Simulation summary

Formula & Case & Method & Highest local vibrational mode (LVM) frequency with only this atom allowed to move [1/cm] \\
\hline
wurtzite aluminium nitride & defect pair of a boron dopant on an aluminum site and a sulfur dopant on a nitrogen site (BAl–SN), charge +1, Cs symmetry, atom: the defect's B, with 3 N and 1 S as neighbours & RPBE at r²SCAN's lattice & 693 \\